Calculated properties

Calculations on Rh6CoTa (P4/mmm, No. 123) with SevenNet-l3i5 (machine-learned potential) yield a shear modulus (Hill average) of 79.26 GPa, a Young's modulus (Hill average) of 214.2 GPa, an elastic constant C11 of 379.2 GPa, an elastic constant C12 of 132.4 GPa, an elastic constant C13 of 205.2 GPa and an elastic constant C33 of 318.3 GPa.
Calculations on BiTi2Sc2Sb (I4mm, No. 107) with PET-MAD-S 1.6 (machine-learned potential) yield a shear modulus (Hill average) of 33.67 GPa, a Young's modulus (Hill average) of 87.31 GPa, an elastic constant C11 of 91.76 GPa, an elastic constant C12 of 54.33 GPa, an elastic constant C13 of 55.19 GPa and an elastic constant C33 of 144.2 GPa.
With PET-MAD-S 1.6 (machine-learned potential), we obtain for Zn12RbCs2As9 (Cmmm, No. 65) a shear modulus (Hill average) of 23.49 GPa, a Young's modulus (Hill average) of 58.34 GPa, a Poisson's ratio (Hill average) of 0.242, a longitudinal speed of sound in a polycrystal of 3.551 km/s, a transverse speed of sound in a polycrystal of 2.072 km/s and an elastic Debye temperature of 241.0 K.
Calculations on PdCs2F6 (Fm-3m, No. 225) with r²SCAN yield a shear modulus (Hill average) of 7.69 GPa, a Young's modulus (Hill average) of 20.28 GPa, an elastic constant C11 of 28.12 GPa, an elastic constant C12 of 13.95 GPa and an elastic constant C44 of 8.12 GPa.
With PET-OMat-S (machine-learned potential), we obtain for Nb3Ta4 (I4/mmm, No. 139) a shear modulus (Hill average) of 19.88 GPa, a Young's modulus (Hill average) of 57.50 GPa, an elastic constant C11 of 227.3 GPa, an elastic constant C12 of 154.6 GPa, an elastic constant C13 of 154.4 GPa and an elastic constant C33 of 226.4 GPa.
Calculations on NiGeO2 (P1, No. 1) with PET-OMat-S (machine-learned potential) yield a shear modulus (Hill average) of 38.86 GPa, a Young's modulus (Hill average) of 99.16 GPa, a Poisson's ratio (Hill average) of 0.276, a longitudinal speed of sound in a polycrystal of 4.869 km/s, a transverse speed of sound in a polycrystal of 2.708 km/s and an elastic Debye temperature of 383.9 K.
With GGA-PBEsol, we obtain for disodium disulfide (Cmce, No. 64) a shear modulus (Hill average) of 8.93 GPa, a Young's modulus (Hill average) of 23.36 GPa, a Poisson's ratio (Hill average) of 0.308, a longitudinal speed of sound in a polycrystal of 3.929 km/s and a transverse speed of sound in a polycrystal of 2.070 km/s.
With SevenNet-0 (machine-learned potential), we obtain for PtAg7 (C2/m, No. 12) a shear modulus (Hill average) of 19.93 GPa, a Young's modulus (Hill average) of 56.21 GPa, a Poisson's ratio (Hill average) of 0.410, a longitudinal speed of sound in a polycrystal of 3.428 km/s, a transverse speed of sound in a polycrystal of 1.337 km/s and an elastic Debye temperature of 173.2 K.
Calculations on CuTlSe (P4/nmm, No. 129) with DFT-LDA yield a shear modulus (Hill average) of 9.00 GPa, a Young's modulus (Hill average) of 25.19 GPa, an elastic constant C11 of 67.65 GPa, an elastic constant C12 of 18.09 GPa, an elastic constant C13 of 38.36 GPa and an elastic constant C33 of 51.02 GPa.
Calculations on Pb3Sn3STe5 (Cm, No. 8) with PET-OMAD-S (machine-learned potential) yield a shear modulus (Hill average) of 21.62 GPa, a Young's modulus (Hill average) of 55.17 GPa, a Poisson's ratio (Hill average) of 0.276, a longitudinal speed of sound in a polycrystal of 3.075 km/s, a transverse speed of sound in a polycrystal of 1.711 km/s and an elastic Debye temperature of 180.8 K.
Calculations on Al2GeSe (I-42d, No. 122) (4 GPa) with PET-OMAD-S (machine-learned potential) yield a shear modulus (Hill average) of 27.82 GPa, a Young's modulus (Hill average) of 74.31 GPa, an elastic constant C11 of 97.17 GPa, an elastic constant C12 of 66.40 GPa, an elastic constant C13 of 62.21 GPa and an elastic constant C33 of 102.5 GPa.
With GGA-PBEsol, we obtain for GaCd2LiTe4 (I-42m, No. 121) a shear modulus (Hill average) of 13.37 GPa, a Young's modulus (Hill average) of 35.51 GPa, an elastic constant C11 of 45.98 GPa, an elastic constant C12 of 27.07 GPa and an elastic constant C13 of 29.55 GPa.
Calculations on Sc2TeN (P4/mmm, No. 123) with PET-OMAD-S (machine-learned potential) yield a shear modulus (Hill average) of 62.97 GPa, a Young's modulus (Hill average) of 158.0 GPa, an elastic constant C11 of 195.0 GPa, an elastic constant C12 of 86.96 GPa, an elastic constant C13 of 36.99 GPa and an elastic constant C33 of 254.0 GPa.
Calculations on AuAgCu8 (P2/m, No. 10) with EAM (force field) yield a shear modulus (Hill average) of 23.19 GPa, a Young's modulus (Hill average) of 65.46 GPa, a Poisson's ratio (Hill average) of 0.411, a longitudinal speed of sound in a polycrystal of 3.875 km/s, a transverse speed of sound in a polycrystal of 1.506 km/s and an elastic Debye temperature of 215.1 K.
With GGA-PBEsol, we obtain for Al2Ga4As3Sb3 (P3m1, No. 156) a shear modulus (Hill average) of 32.89 GPa, a Young's modulus (Hill average) of 83.22 GPa, an elastic constant C11 of 106.8 GPa, an elastic constant C12 of 38.53 GPa, an elastic constant C13 of 30.44 GPa and an elastic constant C33 of 119.8 GPa.
With PET-OMat-S (machine-learned potential), we obtain for PbSnPd6In4 (C2/m, No. 12) a shear modulus (Hill average) of 18.88 GPa, a Young's modulus (Hill average) of 53.07 GPa, a Poisson's ratio (Hill average) of 0.406, a longitudinal speed of sound in a polycrystal of 3.377 km/s, a transverse speed of sound in a polycrystal of 1.345 km/s and an elastic Debye temperature of 170.4 K.
Calculations on Sc4SnTe4 (C2/m) with PET-OMAD-S (machine-learned potential) yield a shear modulus (Hill average) of 28.87 GPa, a Young's modulus (Hill average) of 71.21 GPa, a Poisson's ratio (Hill average) of 0.233, a longitudinal speed of sound in a polycrystal of 3.866 km/s, a transverse speed of sound in a polycrystal of 2.280 km/s and an elastic Debye temperature of 251.1 K.
With GGA-PBEsol, we obtain for HfBa2O4 (I4/mmm, No. 139) a shear modulus (Hill average) of 61.61 GPa, a Young's modulus (Hill average) of 158.1 GPa, an elastic constant C11 of 245.6 GPa, an elastic constant C12 of 57.72 GPa and an elastic constant C13 of 70.05 GPa.
Calculations on ScSbSe3 (P21/m) with SevenNet-l3i5+D3(BJ) (machine-learned potential) yield a shear modulus (Hill average) of 14.11 GPa, a Young's modulus (Hill average) of 37.31 GPa and a Poisson's ratio (Hill average) of 0.322.
With MACE-MPA-0 (machine-learned potential), we obtain for Rh3Pt12Co (P4/mmm, No. 123) a shear modulus (Hill average) of 78.62 GPa, a Young's modulus (Hill average) of 213.4 GPa, an elastic constant C11 of 321.9 GPa, an elastic constant C12 of 215.7 GPa, an elastic constant C13 of 211.7 GPa and an elastic constant C33 of 322.0 GPa.
With MACE-MPA-0 (machine-learned potential), we obtain for Ta3W2Mo3 (Pmmm) a shear modulus (Hill average) of 100.1 GPa, a Young's modulus (Hill average) of 270.5 GPa, a Poisson's ratio (Hill average) of 0.351, a longitudinal speed of sound in a polycrystal of 5.400 km/s, a transverse speed of sound in a polycrystal of 2.588 km/s and an elastic Debye temperature of 339.4 K.
With Stillinger-Weber (force field), we obtain for cadmium(II) selenide (R3m, No. 160) a shear modulus (Hill average) of 31.28 GPa, a Young's modulus (Hill average) of 78.54 GPa, an elastic constant C11 of 97.16 GPa, an elastic constant C12 of 33.77 GPa, an elastic constant C13 of 29.65 GPa and an elastic constant C33 of 101.3 GPa. Experiment gives CdSe (P63mc) a shear modulus of 15.3 GPa and a Young's modulus of 50 GPa.
Calculations on NiPtCo3Ru5 (P4mm, No. 99) with MACE-MPA-0 (machine-learned potential) yield a shear modulus (Hill average) of 130.7 GPa, a Young's modulus (Hill average) of 337.3 GPa, an elastic constant C11 of 448.9 GPa, an elastic constant C12 of 151.9 GPa, an elastic constant C13 of 210.3 GPa and an elastic constant C33 of 365.9 GPa.
With PET-OMat-S (machine-learned potential), we obtain for SnCu2Pd2 (C2/m, No. 12) a shear modulus (Hill average) of 30.43 GPa, a Young's modulus (Hill average) of 84.92 GPa, a Poisson's ratio (Hill average) of 0.395, a longitudinal speed of sound in a polycrystal of 4.183 km/s, a transverse speed of sound in a polycrystal of 1.740 km/s and an elastic Debye temperature of 236.8 K.